Computed values

[r²SCAN+rVV10 shifted to the HSE06 gap] Ga2I3 (P21/c): direct optical absorption onset E_onset at 1 μm⁻¹ = 3.08 eV, computed energy difference ΔE (absorption onset minus band gap) = 0.08 eV, direct optical absorption onset E_onset at 10 μm⁻¹ = 3.16 eV, coefficient of direct absorption for 589 nm light = 0.00 per μm, ideal solar cell efficiency η (thickness L = 0.5 μm, direct absorption) = 3.7 %
[DFT (r2SCAN)] La6PdCu (I4/mmm): La–Cu nearest-neighbor distance = 3.18 Å, La–Pd nearest-neighbor distance = 3.18 Å, nearest-neighbour spacing d(La–La) = 3.51 Å